With r2SCAN+rVV10, we obtain for a surface O atom (bonded to Si, and to Zn of the adsorbate; 0.4 Å below the adsorbate-free surface's top heavy atom) beside the adsorbed product of the step O-ZnCl* + Sb(SiMe3)3 → O-Zn(Sb(SiMe3)2)* + SiMe3Cl (earlier: ZnCl2 binds at O-H and loses Cl as HCl) on α-cristobalite SiO2(101) with 4.9 single silanols per nm² (coverage 0.61 per nm²) (remark: the product may have lower forms) an oxygen–silicon bond length of 1.59 Å and a distance from surface O to the bonded Zn atom of the adsorbate of 1.82 Å.